First-principles data

At the PBEsol level, In2PAs (space group Ama2) shows a ΔEf of -0.19 eV/atom.

As measured, MgGeO3 (phase not stated) has a formation enthalpy of -1208.3 kJ/mol (298 K). According to SevenNet-l3i5 (machine-learned potential), ilmenite-type magnesium metagermanate has a ΔEf of -2.12 eV/atom.

According to TPSS, ClCs2F6Pb (space group Fm-3m, #225) (remark: doubtful: it includes the strain energy of another functional's geometry) has a ΔEf of -1.97 eV/atom.

According to PBEsol, O6PbSrZr2 (space group P4/mmm, #123) has a ΔEf of -2.91 eV/atom.

According to PBEsol, SbGa2PAs2 (space group Imm2) has a ΔEf of 0.01 eV/atom.

According to SCAN, ordered InSe0.75S0.25 (space group P3m1, #156) (P3m1 order with 0% unlike pairs) (remark: doubtful: it includes the strain energy of another functional's geometry) has a ΔEf of -0.64 eV/atom.

According to r2SCAN, a sheet of ZrRe2O8 (remark: doubtful: it includes the strain energy of another functional's geometry) has a ΔEf of -2.08 eV/atom.

At the PBE+U level, AgNiO6Si2 (space group C2/c, #15) shows a ΔEf of -2.24 eV/atom.

According to revTPSS, CdSSe3Zn3 (space group R3m, #160) (remark: doubtful: it includes the strain energy of another functional's geometry) has a ΔEf of -0.61 eV/atom.

At the LDA level, AuLi2Sn (space group F-43m, #216) shows a ΔEf of -0.61 eV/atom.

According to SevenNet-l3i5 (machine-learned potential), Na6CS (space group P-6m2) has a ΔEf of 0.06 eV/atom.

According to r2SCAN, AgNi (space group R-3m, #166) (remark: doubtful: it includes the strain energy of another functional's geometry) has a ΔEf of 0.34 eV/atom.